First-principles data

- Sn5Te6 (space group C2/m), temperature: 300: r²SCAN fractional four-phonon contribution to the inverse lifetime of heat-carrying phonons at 300 K from Boltzmann transport theory at the r2SCAN level 14.3 %, phonon mean free path at which the normalized cumulative κL reaches 0.5 (BTE with r2SCAN, T = 300 K) 10.0 nm
- PtPb2O6 (space group Pnnm), temperature: 300: r²SCAN fractional four-phonon contribution to the inverse lifetime of heat-carrying phonons at 300 K from Boltzmann transport theory at the r2SCAN level 8.6 %, phonon mean free path at which the normalized cumulative κL reaches 0.5 (BTE with r2SCAN, T = 300 K) 27.9 nm
- CuGeAsTe (space group Pmn21), temperature: 300: r²SCAN fractional four-phonon contribution to the inverse lifetime of heat-carrying phonons at 300 K from Boltzmann transport theory at the r2SCAN level 11.6 %, phonon mean free path at which the normalized cumulative κL reaches 0.5 (BTE with r2SCAN, T = 300 K) 99.9 nm, r2SCAN isotope effect P = (κ_pure − κ_nat)/κ_nat on the lattice thermal conductivity at 300 K 2.3 %
- Sc2InO (space group P63/mmc), temperature: 300: r²SCAN fractional four-phonon contribution to the inverse lifetime of heat-carrying phonons at 300 K from Boltzmann transport theory at the r2SCAN level 9.6 %, phonon mean free path at which the normalized cumulative κL reaches 0.5 (BTE with r2SCAN, T = 300 K) 22.1 nm